Computed values

Q: What does r2SCAN with HSE06 band edges give for the CuZn–ZnO(10-10) interface (remark: this method failed its lab check)?
A: The n-type SBH is 0.03 eV and the p-type SBH is 2.47 eV.

Q: What does r2SCAN+rVV10 give for ML WS2 on a Ru(10-11) electrode?
A: The unrelaxed work of separation W_sep is 1.519 J m⁻², the sheet-to-surface distance is 2.132 Å, the work function Φ of the contact is 5.057 eV and the vacuum level change (sheet-covered minus bare surface) is -0.424 eV.

Task: estimate the r2SCAN+rVV10 with HSE06 band edges result for tetragonal Y2BiO2(103) on orthorhombic Pb3O4(100) (remark: this method failed a lab check: a barrier's change between two metals on one substrate).
Answer: n-type SBH 0.20 eV and p-type SBH 1.54 eV

Task: estimate the r2SCAN+rVV10 with HSE06 band edges result for the Cu(001)/PbWO4(101) interface.
Answer: n-type SBH 1.78 eV

Q: What does r2SCAN+rVV10 give for a hexagonal Ta2AlC(0001)/hexagonal AcCl3(10-10) stack?
A: The minimum interfacial distance is 2.54 Å and the interfacial dipole is 1.03 eV.

Q: What does r2SCAN+rVV10 with HSE06 band edges give for cubic CdSe(111)A on top of hexagonal MoS2(0001)?
A: The hole barrier from CdSe into MoS2 is 0.45 eV and the electron barrier from MoS2 into CdSe is 0.39 eV.

Q: What does r2SCAN with HSE06 band edges give for the Ni3Si–GaN(0001) interface (remark: this method failed its lab check)?
A: The n-type SBH is 1.39 eV and the p-type SBH is 1.77 eV.

Q: What does r2SCAN with HSE06 band edges give for the TiSi2–ZnTe(001) interface (remark: this method failed a lab check: a barrier's change between two contacts on one III–V crystal; this method failed a lab check: a barrier's change between two nitrides or other such compounds on Si or Ge)?
A: The n-type SBH is 0.81 eV and the p-type SBH is 1.15 eV.

Q: What does HSE06+SOC give for InP/In0.5625Al0.4375As0.9375P0.0625 on InP(001)?
A: The electron barrier from InP into In0.5625Al0.4375As0.9375P0.0625 is 0.158 eV, the hole barrier from InP into In0.5625Al0.4375As0.9375P0.0625 is -0.201 eV, the calculated band gap Eg of InP is 1.384 eV and the calculated band gap Eg of In0.5625Al0.4375As0.9375P0.0625 is 1.341 eV.

Q: What does r2SCAN give for the YTe–CdTe(001) interface?
A: The γ_int is -0.44 J m⁻².

Task: estimate the r2SCAN result for Zr substituting for Ni at the NiGe(010)/Ge(001) interface (incorporated dose: 1.55x10^14 at/cm2) (remark: another sort of site lies lower; a lone dopant may differ; an idealized interface; this method failed its lab check).
Answer: bulk-to-interface segregation energy ΔE_seg (NiGe bulk reference) -1.40 eV

Q: What does r2SCAN+rVV10 give for the Rh(111)/IrSi(011) interface?
A: The separation between the metal and substrate slabs is 1.73 Å.

Q: What does r2SCAN+rVV10 with HSE06 band edges give for orthorhombic Sr3Sn2O7(100) on top of tetragonal PbTiO3(100)?
A: The hole barrier from Sr3Sn2O7 into PbTiO3 is -1.28 eV and the electron barrier from PbTiO3 into Sr3Sn2O7 is -0.01 eV.

Q: What does r2SCAN give for AlTa deposited on Al2O3 (remark: a learned potential made the glass; this method failed a lab check: effective work function on HfO₂)?
A: The WF_eff is 3.774 eV.

Task: estimate the r2SCAN+rVV10 result for F-43m CuBr(110) on F-43m ZnSe(110).
Answer: ideal work of adhesion 0.73 J m⁻², minimum distance across the interface 2.32 Å and interfacial dipole 0.09 eV

Task: estimate the r2SCAN with HSE06 band edges result for the Ti3Rh5–InAlAs2(001) interface (remark: this method failed its lab check).
Answer: n-type SBH 0.60 eV and p-type SBH 0.76 eV

Q: What does r2SCAN+rVV10 give for P4/nmm LaCuOSe(102) on Pmc21 ScAlN2(110) [wurtzite (10-10)]?
A: The ideal work of separation (W_sep) is 1.37 J m⁻², the minimum interfacial distance is 1.80 Å and the interfacial dipole is 0.25 eV.

Task: estimate the r2SCAN+rVV10 with HSE06 band edges result for the Cu(001)/rutile-type TiO2(101) interface.
Answer: n-type SBH 0.42 eV

Q: What does r2SCAN+rVV10 give for a cubic BaF2(111)/ML WS2 stack (remark: an idealized interface; this method failed its lab check)?
A: The frozen-ion A/C of the interface is 9.0 m²/F and the ΔEOT (frozen ions) is 3.1 Å.

Task: estimate the r2SCAN+rVV10 result for a cubic Co(111)/rhombohedral Ga2O3(0001) stack.
Answer: minimum interfacial distance 2.52 Å and interfacial dipole 0.10 eV

Task: estimate the r2SCAN+rVV10 result for a cubic V3Sb(110)/monoclinic La2SiO5(100) stack (remark: this method failed a lab check: work of separation).
Answer: ideal work of separation (W_sep) 1.86 J m⁻²

Task: estimate the r2SCAN+rVV10 with HSE06 band edges result for P-3m1 Ta2C(0001) on Pnma BaSi2O5(100) (remark: this method failed a lab check: a barrier's change between two metals on one substrate).
Answer: n-type SBH 4.73 eV and p-type SBH 1.95 eV

Task: estimate the r2SCAN+rVV10 result for a tetragonal BaTiO3(210) (distorted by relaxation)/hexagonal Ru(10-10) stack (remark: this method missed its lab check).
Answer: out-of-plane ε∞ of the film 5.60

Task: estimate the r2SCAN with HSE06 band edges result for TaGe2 on 4H-SiC(0001) (remark: this method failed its lab check).
Answer: n-type SBH 1.35 eV and p-type SBH 1.79 eV

Task: estimate the r2SCAN with hybrid band edges result for Ga0.5Si0.5O1.5N0.17 on 4H-SiC (remark: a learned potential made the glass).
Answer: valence band offset (hole barrier) 2.559 eV

Task: estimate the r2SCAN with hybrid band edges result for amorphous Ba0.8Y0.2O1.1 on GaN (remark: a learned potential made the glass).
Answer: valence band offset (hole barrier) -0.155 eV

Q: What does r2SCAN with HSE06 band edges give for crystalline WYC2 deposited on ZrO2 (remark: a learned potential made the glass; doubtful)?
A: The p-type SBH is 4.252 eV.

Q: What does r2SCAN with hybrid band edges give for Hf0.3Si0.7O2 on GaN (remark: a learned potential made the glass)?
A: The valence band offset (hole barrier) is 2.071 eV.

Task: estimate the r2SCAN result for Y0.7Ta0.3O1.8 on 4H-SiC (remark: a learned potential made the glass).
Answer: dielectric layer mass density 6.032 g/cm³ and high-frequency dielectric constant of the insulator 3.874

Task: estimate the r2SCAN+rVV10 result for the Ta(110)/baddeleyite-type HfO2(001) interface (remark: this method failed a lab check: a work of adhesion's change between two substrates).
Answer: separation work 2.44 J m⁻², adhesion work (no more than twice the surface energy of the metal) 2.44 J m⁻² and contact angle 98 degrees

Q: What does r2SCAN+rVV10 give for a hexagonal InGaO3(11-20)/hexagonal InN(11-20) stack?
A: The ideal work of separation (W_sep) is 2.73 J m⁻², the minimum interfacial distance is 1.92 Å and the interfacial dipole is -0.10 eV.

Task: estimate the r2SCAN with HSE06 band edges result for the ScSb–GaN(0001) interface (remark: this method failed its lab check).
Answer: n-type SBH 0.86 eV and p-type SBH 2.29 eV